Computed values

Within optB86b-vdW, a freestanding sheet of V₂O₅ (space group No. 12) (2L) is found to have an ionization potential (IP) of 8.90 eV. a PtAl₃(010) slab (space group No. 62) (11.5 Å thick) was studied in DFT (PBEsol), where its density of states within about 0.2 eV of the Fermi energy equals 0.308 states/eV per atom. A neutral Mg-on-La antisite defect in Mg₂LaAg (space group No. 216) (64-atom simulation cell, with respect to the elemental phases) was studied in hybrid DFT (HSE06) (remark: doubtful: it includes the strain energy of another functional's geometry), where its E_f equals 1.42 eV. a LaAs₂(010) slab (space group No. 14) (13.7 Å thick) was studied in N12-SX (remark: doubtful), where its E_vac − E_F equals 3.05 eV.